crystal	system	method	remark	result
Si(110), with one H on each top Si atom	etch step (*Si)Si(OH)3 + HF(g) → *SiH + SiF(OH)3(g) (HF breaking the last Si-Si back bond; once the site has reacted with 2 H2O), 1.25 nm² cell	HSE06-D3(BJ)//r²SCAN+rVV10 with a ωB97M-V cluster correction	not checked against measurements; may include the relief of strain in an etched pit	reaction energy (from the separated reactants to the separated products) -2.89 eV; reaction energy (from the separated reactants to the adsorbed products, before desorption) -3.20 eV; desorption energy of the gaseous product 0.31 eV
I atom transfer from adsorbed SiI4 to the Si-terminated Mo5Si3(110) surface, leaving SiI3*	-	RPBE//rev-vdW-DF2	not checked against measurements	reaction energy (each species adsorbed separately) -0.38 eV
dissociation of adsorbed cyclo[CH2CHCHCHCHCH] into adsorbed C6H6 and H on the Rh(100) surface	-	RPBE//rev-vdW-DF2	not checked against measurements	reaction energy (each species adsorbed separately) -0.71 eV
the reaction CHCHC(CC)CC* → CCHC(CC)CC* + H* on Al/Ru-terminated RuAl(110)	-	optB88-vdW//rev-vdW-DF2	not checked against measurements	reaction energy (each species adsorbed separately) -0.14 eV
Ge(100)-(2×1) slab fully H-capped at the dimers, one H per dimer atom	etch step (*Ge)2(*GeH)GeF + F(g) → (*Ge)2GeF2 + *GeH• (F• breaking the Ge-Ge dimer bond), 1.28 nm² cell	RPBE//r²SCAN+rVV10	not checked against measurements	reaction energy (from the separated reactants to the product) -3.08 eV
otherwise Cl-terminated Ge(001)-(2×1)	reaction Cl* + H* → HCl(g) (recombinative desorption) at the two atoms of one dimer (Ge-Cl and Sn-H), 2.56 nm² cell	rev-vdW-DF2//r²SCAN+rVV10	not checked against measurements	reaction energy (to the separated products) 1.09 eV; reaction energy (to the adsorbed products, before desorption) 0.43 eV; desorption energy of the gaseous product 0.66 eV
surface step NH* + O* → OH* + N* over Hf/N-terminated HfN(100)	-	rev-vdW-DF2	not checked against measurements	reaction energy (each species adsorbed separately) 0.76 eV
the reaction CH3OH* → CH3* + OH* on Ru(0001) precovered with 9.8 CO per nm²	1.02 nm² cell	r²SCAN+rVV10//rev-vdW-DF2	not checked against measurements	reaction energy (each species adsorbed separately) -0.50 eV
surface step ZrBr4* + SiH3* → ZrBr3* + SiH3Br* at the Si-terminated (021) surface of ZrSi2 (axes c < a < b)	-	RPBE//rev-vdW-DF2	this method puts whole depositions too far uphill	reaction energy (each species adsorbed separately) 0.62 eV
elementary step O2* → 2O* on the Ir(100) surface	-	RPBE//rev-vdW-DF2	not checked against measurements	reaction energy (each species adsorbed separately) -2.06 eV
the reaction CH3C* → CH2C* + H* on Al/Cu-terminated θ-CuAl2(101)	-	rev-vdW-DF2	not checked against measurements; the surface itself rearranges	reaction energy (each species adsorbed separately) 0.14 eV
a-LaAlO3	reaction La-O + HBr → La-Br + H-O of one molecule with one La-O bond, lowest found in a search over such bonds	r²SCAN on r²SCAN+rVV10 geometries	the same calculation in r2SCAN+rVV10 missed its lab check on reaction energies; a learned potential made the glass; the search is unsure in glasses with a metal; the attacked bond doesn't fully break	reaction energy (from the free gas and the empty glass, negative if favourable) -0.87 eV
elementary step CH3NH* → CH3N* + H* on the Si-terminated (210) surface of HfSi (cell with b < c < a)	-	r²SCAN+rVV10//rev-vdW-DF2	not checked against measurements	reaction energy (each species adsorbed separately) -0.66 eV
GaF3(01-12) with a single extra GaF3 formula unit	ligand transfer F* + Hhfac → hfac* + HF, which hands hfac to the added Ga atom (originally bonded to 6 F), 2.01 nm² cell	r²SCAN+rVV10	not checked against measurements; a surface atom is also pulled from its site	reaction energy (from the separated reactants to the separated products) -0.36 eV; reaction energy (from the separated reactants to the adsorbed products, before desorption) -0.87 eV; desorption energy of the gaseous product 0.51 eV
SiHI2* → SiHI* + I* on Si/Ti-terminated Ti5Si3(0001)	-	RPBE//rev-vdW-DF2	not checked against measurements; the program warned about an electronic state	reaction energy (each species adsorbed separately) -1.16 eV
(10-10) face of beta-Si3N4 carrying 4.5 NH2 and 4.5 NH groups per square nanometer	etch step (*N)2SiF2 + HF(g) + HF(g) → (*N)SiF3 + *NH + HF(g) (HF breaking the Si-N back bond, with a second HF as the proton's relay; once the site has reacted with 1 HF), 1.32 nm² cell	rev-vdW-DF2//r²SCAN+rVV10	not checked against measurements; other bonds change too	reaction energy (from the separated reactants to the separated products, at the best site found) -1.06 eV
the reaction SiClCH2CHCH2* → SiCH2CHCH2* + Cl* on Co/Si-terminated CoSi2(110)	-	r²SCAN+rVV10//rev-vdW-DF2	not checked against measurements; the surface itself rearranges	reaction energy (each species adsorbed separately) 0.11 eV
SiHCl3* → SiHCl2* + Cl* on the Si-terminated NbSi2(10-12) surface with 7.8 CH3/nm² preadsorbed	1.53 nm² cell	rev-vdW-DF2	not checked against measurements; the surface itself rearranges; may include a further rebuilding of the surface	reaction energy (each species adsorbed separately) -0.29 eV
Al(iPr-amd)(CH3)2(ads) → Al(CH3)2(ads) + iPr-amd(ads) on Ni2Al3(10-11) with Al termination	iPr-amd: N,N'-diisopropylacetamidinate	r²SCAN+rVV10//rev-vdW-DF2	this method puts whole depositions too far uphill	reaction energy (each species adsorbed separately) -0.35 eV
CH3C(CH2)N* → CH2C(CH2)N* + H* on Al/Cu-terminated η2-CuAl(001) (axes b < c < a)	-	rev-vdW-DF2	not checked against measurements	reaction energy (each species adsorbed separately) 0.20 eV
dissociation of adsorbed cyclo[CH(O)CHCHCHCHCH] into adsorbed C6H6 and O on the W(110) surface	-	r²SCAN+rVV10//rev-vdW-DF2	not checked against measurements	reaction energy (each species adsorbed separately) -1.98 eV
reaction AlCpCl2* → AlCl2* + (Cp)* on Al-terminated D023-ZrAl3(110)	-	rev-vdW-DF2	this method puts whole depositions too far uphill	reaction energy (each species adsorbed separately) 0.17 eV
dissociation of Al(CH3CH(CH2)CH3)Cl2* into Al(CH3CH(CH2)CH3)Cl* and Cl* on Al-terminated NiAl(100)	-	RPBE//rev-vdW-DF2	this method puts whole depositions too far uphill	reaction energy (each species adsorbed separately) -0.04 eV
a-HfSiO4	reaction Si-O + NH3 → Si-NH2 + H-O of one molecule with one Si-O bond, at one 1.6 Å bond picked for a low transition state, with the attacked Si bonded to 4 O, and the leaving O to 2 Si at an angle of 130° to the bond	r²SCAN+rVV10	this method missed its lab check on reaction energies; a learned potential made the glass; the search is unsure in glasses with a metal; the attacked bond doesn't fully break	reaction energy (from the free gas and the empty glass, negative if favourable) -0.47 eV
bond cleavage in adsorbed SiBrCl2 yielding SiCl2* + Br* on the Mo/Si termination of tetragonal MoSi2(110)	-	RPBE//rev-vdW-DF2	not checked against measurements	reaction energy (each species adsorbed separately) -0.25 eV
hydroxylated monoclinic-phase HfO2 (-111), OH site density 2.3 per nm² terminal plus 2.3 per nm² bridging	reaction Co(CO)3(NO) → Co(CO)2(NO)* + CO (neutral ligand's displacement), 1.31 nm² cell	rev-vdW-DF2//r²SCAN+rVV10	not checked against measurements	reaction energy (from the separated reactants to the separated products) 0.51 eV; reaction energy (from the separated reactants to the adsorbed products, before desorption) 0.27 eV; desorption energy of the gaseous product 0.24 eV
amorphous Si2N2O terminated with 1.7 NH2, 3.4 OH and 3.4 NH groups per nm²	etch step (*N)(*O)2Si(NH2) + HF(g) + H2O(g) → (*O)2SiF(NH2) + *NH + H2O(g) (HF breaking the Si-N back bond, with H2O as the proton's relay), at the Si that starts bonded to O at 1.63, O at 1.64, N at 1.71 and N at 1.72 Å, whose 1.72 Å bond breaks, 1.18 nm² cell	rev-vdW-DF2//r²SCAN+rVV10	not checked against measurements; its edge-sharing tetrahedra may be unusually reactive; one patch of a glass that a learned potential made; one site of one small amorphous model; the surface is metastable, as it has a lower form	reaction energy (from the separated reactants to the separated products) -0.53 eV; reaction energy (from the separated reactants to the adsorbed products, before desorption) -1.09 eV; desorption energy of the gaseous product 0.55 eV
the reaction SiH4* → SiH3* + H* on Ru/Si-terminated CsCl-type RuSi(110) precovered with 3.1 PF3 per nm²	0.97 nm² cell	rev-vdW-DF2	not checked against measurements	reaction energy (each species adsorbed separately) -0.17 eV
splitting of surface-bound Ta(CH3OH)(CH3O)(NH2) into surface-bound Ta(CH3O)(NH2) and CH3OH on the nitrogen-terminated (10-11) face of the epsilon phase of TaN	-	rev-vdW-DF2	this method puts whole depositions too far uphill	reaction energy (each species adsorbed separately) -0.38 eV
surface reaction Co(CH2CHCH2)(CO)3(ads) + O(ads) → Co(CH2CHCH2)(CO)2(ads) + CO2(ads) on Co(0001)	-	rev-vdW-DF2	this method puts whole depositions too far uphill; a ligand is bound by another atom than usual	reaction energy (each species adsorbed separately) 0.68 eV
reaction W(CH3)* → W* + CH3* on Si-terminated tetragonal WSi2(112) precovered with 4.8 CH per nm²	1.24 nm² cell	RPBE//rev-vdW-DF2	this method puts whole depositions too far uphill; the surface itself rearranges; the layer rearranges into a higher form than its reference, and a lower one may exist	reaction energy (each species adsorbed separately) -0.28 eV
amorphous sp²-bonded BN	reaction B-N + H2S → B-SH + H-N of one molecule with one B-N bond, at one 1.51 Å bond picked as typical, with the attacked B bonded to 3 N, and the leaving N to 3 B at angles of 102° and 125° to the bond	r²SCAN+rVV10	this method missed its lab check on reaction energies; the glass is a bond-switching model; other bonds change too	reaction energy (from the free gas and the empty glass, negative if favourable) 0.94 eV